Computed values

formula & symmetry & case & theory & result \\
\hline
Ga$_{4}$N$_{3}$P & - & (11$\bar{2}$0) slab, about 8 Å thick (on the ordered crystal's own axes), with As for the outermost P & HSE12 & theoretical smallest direct gap 1.533 eV \\
HfS$_{2}$ & R$\bar{3}$m, No. 166 & 2D sheet, 1 layer & HSE12 & theoretical smallest direct gap 3.354 eV; hole mass (harmonic mean over directions) 0.258 m_e \\
CsIBr2 & R-3m & - & HSE06 hybrid DFT & theoretical smallest direct gap 3.321 eV \\
(010)-oriented Rb$_{2}$SrSn$_{2}$Se$_{4}$ surface & C2/m, No. 12 & 6.3 Å film & HSE06 hybrid DFT & theoretical smallest direct gap 2.284 eV \\